Computed values

According to r2SCAN-D4//ωB97X-D3(BJ), the gas-phase dissociative electron attachment e⁻ + AlMe2(dmp) → AlMe2⁻ + dmp (dmp: 3-dimethylaminopropyl) (remark: not checked against measurements) has a thermochemical threshold energy at 0 K of 3.36 eV.